Computed values

formula	space group	system	method	remark	mean ε_trans [%]
AuCuCd2Pb2	No. 22	ε_[001] = -1.5%, uniaxial	DFT (PBE)	doubtful	0.550
ScInB2O6	R-3	-1.2% uniaxial strain along [1-100]	DFT (PBEsol)	-	0.433
Ba2SrTi3O9	No. 164	ε_[11-20] = -1%, uniaxial	DFT (PBE)	-	0.232
Ta2Nb2C3Si	No. 160	ε_[0001] = +1.5%, uniaxial	DFT-LDA	-	-0.414
NbWSe4	No. 187	ε_[1-100] = -1.5%, uniaxial	r2SCAN+rVV10	-	0.330
NaYbS2	R-3m	-2% uniaxial strain along [0001]	r2SCAN meta-GGA	-	0.370
NbW3S8	P-6m2	-1% uniaxial strain along [0001]	PBE+D3(BJ)	-	0.035
ordered W0.8Mo0.2N	No. 187	ε_[0001] = -0.5%, uniaxial	r2SCAN meta-GGA	-	0.166
BaPbSn2O6	No. 123	ε_[110] = -1.6%, uniaxial	r2SCAN meta-GGA	-	0.419
Co4Cu3Al7	No. 156	ε_[11-20] = -1.6%, uniaxial	DFT (PBE)	-	0.494
ordered Mg0.5Zn0.5O	No. 156	ε_[11-20] = -1.6%, uniaxial	DFT (PBE)	-	0.556
MgSnN2	No. 160	ε_[0001] = +1%, uniaxial	DFT (PBE)	-	-0.172
alpha-quartz SiO2	No. 152	ε_[0001] = -2%, uniaxial	DFT (PBEsol)	-	0.286
SiC	No. 187	ε_[1-100] = +2%, uniaxial	r2SCAN+rVV10	-	-0.387
TiTaW2	No. 164	ε_[11-20] = +1%, uniaxial	DFT (PBEsol)	-	-0.345
ordered Sc0.5In0.5N	No. 123	ε_[110] = -3%, uniaxial	DFT (PBEsol)	-	0.916
Fe2Co5Ni	P4/mmm	+1% uniaxial strain along [001]	DFT (PBEsol)	-	-0.316
ordered In0.75Ga0.25Se	No. 156	ε_[1-100] = +2.4%, uniaxial	PBE+D3(BJ)	-	-0.584
ordered SnS0.5Se1.5	No. 164	ε_[1-100] = -1%, uniaxial	PBE+D3(BJ)	-	0.310
BaMg2Bi2	No. 164	ε_[0001] = +2.4%, uniaxial	DFT-LDA	-	-0.555
ordered In0.25Ga0.75Se	No. 156	ε_[11-20] = -1.2%, uniaxial	PBE+D3(BJ)	-	0.290
CoNi4Si10	No. 166	ε_[0001] = -0.75%, uniaxial	r2SCAN meta-GGA	-	0.159
Zr5CuSn3	P63/mcm	-1.5% uniaxial strain along [0001]	r2SCAN meta-GGA	-	0.292
Sc2O3	R3m	-0.5% uniaxial strain along [1-100]	DFT (PBEsol)	-	0.203